Calculated properties

(101)-oriented TiNiSi2 surface (space group #129), 9.8 Å thick; r2SCAN; avg. NN distance rNN: 2.391 Å; slab thickness between the outermost nuclei: 9.469 Å; separation of the closest pair of atoms: 2.149 Å
(001)-oriented HgP2 surface (space group #96), 14.7 Å thick; HSE06; avg. NN distance rNN: 2.282 Å; slab thickness between the outermost nuclei: 12.60 Å; separation of the closest pair of atoms: 2.172 Å
(010)-oriented Zr2NiS4 surface (space group #8), 9.1 Å thick; HSE06; avg. NN distance rNN: 2.319 Å; slab thickness between the outermost nuclei: 7.738 Å; separation of the closest pair of atoms: 2.109 Å
CaCu2GaGe (space group Imm2), (010) surface, 12.2 Å film; r2SCAN; avg. NN distance rNN: 2.520 Å; slab thickness between the outermost nuclei: 10.46 Å; separation of the closest pair of atoms: 2.345 Å